Simulation summary

Ti3SnO in Cmcm was studied in PET-OMat-S (machine-learned potential), where its shear modulus (Hill average) equals 46.98 GPa, its Young's modulus (Hill average) equals 125.3 GPa, its Poisson's ratio (Hill average) equals 0.334, its longitudinal speed of sound in a polycrystal equals 5.538 km/s, its transverse speed of sound in a polycrystal equals 2.768 km/s and its elastic Debye temperature equals 374.2 K.
A Hg_Ga center in Ba2PtPdGa6 in R-3m (substitution level 1/18) was studied in r²SCAN+rVV10+SOC (remark: doubtful: it includes the strain energy of another functional's geometry), where its substitution energy equals 0.28 eV.
Within DFT-r2SCAN, Hf substituting for Ta (site 2 of 3) in TiTa3Mo4 in P4/mmm (1 in 12) is found to have a lattice constant a of 4.536 Å, a lattice constant c of 6.417 Å, a mean distance from the doped site to its 8 nearest neighbours of 2.813 Å and a change in volume per atom of 0.570 %.
A Si_As center (site 2 of 3) in CuSn2As3 in Cc (substitution level 1/18) was studied in DFT (LDA) (remark: doubtful: it includes the strain energy of another functional's geometry), where its substitution energy equals 0.52 eV.
A Cd_Ga center in LaYPd5Ga2 in P4/mmm (substitution level 1/8) was studied in DFT-r2SCAN, where its lattice constant a equals 4.271 Å, its lattice constant c equals 9.238 Å, its mean distance from the doped site to its 5 nearest neighbours equals 2.612 Å and its change in volume per atom equals 1.124 %.
Within HISS, Si substituting for As in Ag3AsSe4 in P-43m (1 in 4) is found to have a density of states within about 0.4 eV of the Fermi level of 0.363 states/eV per atom.
Rh4As4TeSe3 in R3 was studied in DFT-r2SCAN, where its transverse speed of sound in a polycrystal equals 3.298 km/s and its elastic Debye temperature equals 413.0 K.
Zr2AgAl in I4/mmm was studied in vdW-DF2, where its calculated band gap equals 0.00 eV.
The (010) surface of Ag2SnSe2Te in Cmc21 (7.5 Å film) was studied in HISS, where its calculated band gap equals 1.87 eV.
The (010) facet of Cu2CdGeSeTe3 in Cm (thickness t = 8.5 Å) was studied in DFT-r2SCAN, where its surface energy equals 0.47 J/m2.
Within vdW-DF-C09, a sheet of ScSbSe3 in P21/m (2 layers) is found to have an ionization energy of 5.39 eV.
The (010) surface of Au2Al in Cmc21 (17.7 Å film) was studied in DFT-r2SCAN, where its work function equals 4.75 eV.
Within DFT-HSE06, W4CoCuAl10 in Pmmm (remark: doubtful: it includes the strain energy of another functional's geometry) is found to have a formation energy of -0.18 eV/atom.
Within r²SCAN+D3(BJ), Zr4I4Br3Cl in P1 is found to have a formation energy of -1.51 eV/atom.
Within DFT-HSE06, the (110) facet of Nb5Mo4 in I4/mmm (thickness t = 6.8 Å) is found to have a calculated band gap of 0.00 eV.
Within DFT-HSE06, a Cd_Mg center in MgSc3Ir2 in P4/mmm (substitution level 1/4) is found to have a density of states within about 0.4 eV of the Fermi level of 0.317 states/eV per atom.
Within r²SCAN+SOC, an In_Ag center in BaAg2Al in P63/mmc (substitution level 1/16) is found to have a density of states within about 0.4 eV of the Fermi level of 0.518 states/eV per atom.
Within HISS, a Bi_Mg^0 center (9-fold site) in Mg6IrBi2 in P31m (27-atom host supercell) is found to have a density of states within about 0.4 eV of the Fermi level of 0.199 states/eV per atom.
A V_Mn^0 center in MnFe2Ni in P-6m2 (36-site supercell, all Δμ = 0 relative to the elemental phases) was studied in N12 (remark: doubtful: it includes the strain energy of another functional's geometry), where its formation energy equals 1.79 eV.
Within HISS, Lu4Sc2IrO12 in P1 (remark: doubtful) is found to have a hole mass (harmonic mean over directions) of 1.946 m_e.
Within HSE03, a Ni_Hf center (4-fold site) in Hf3Si2 in P4/mbm (substitution level 1/18) is found to have a density of states within about 0.4 eV of the Fermi level of 0.531 states/eV per atom.
A W_Al center in CsCl-type FeAl (substitution level 1/16) was studied in DFT-r2SCAN (remark: doubtful: the cells may be in different spin or electronic states, so their differences needn't come from the stated change), where its substitution energy equals -1.00 eV.
The (110) surface of Ta2WMn in Fm-3m (6.6 Å film) was studied in PBEsol+SOC, where its work function equals 4.79 eV.
The (010) surface of Ba2Au2Sn in Immm (9.6 Å film) was studied in DFT-PBEsol, where its calculated band gap equals 0.00 eV.
Within r²SCAN+D3(BJ), a freestanding sheet of V2O5 in C2/m (2-layer slab) is found to have an ionization energy of 9.10 eV.
Zn substituting for Al in InGa2AlAs4 in Amm2 (1 in 4) was studied in DFT-HSE06, where its calculated widest gap near the Fermi level equals 1.122 eV and its calculated gap between filled and empty levels equals 0.000 eV.
A V_I^0 center (5-fold site) in Li2MgI4 in Cmmm (42-atom host supercell) was studied in HSE06+SOC, where its calculated widest gap near the Fermi level equals 2.467 eV, its calculated gap between filled and empty levels equals 1.216 eV, its net spin moment of the cell equals 0.998 μB, its largest spin moment on one atom equals 0.087 μB and its largest orbital moment on one atom, in size equals 0.001 μB.
Within rev-vdW-DF2, Hf2TiS4Se2 in P-3m1 is found to have a formation energy of -1.49 eV/atom.
The (110) facet of Sc4PdIn3 in P4/mmm (thickness t = 4.6 Å) was studied in HSEsol, where its density of states within about 0.2 eV of the Fermi level equals 0.640 states/eV per atom.
Within rev-vdW-DF2, the (001) facet of pyrite-type LiO2 (thickness t = 4.8 Å) (remark: doubtful: it includes the strain energy of another functional's geometry) is found to have a surface energy of 0.16 J/m2.
Within rev-vdW-DF2, Si8Se3S in Cm (remark: doubtful: it relaxed to a cell whose proportions differ from the given one's by over 8%) is found to have a volume of 22.5 Å³/atom.
Within DFT-HSE06, Au5Ag4Zn4 in I4/m is found to have a calculated band gap of 0.00 eV.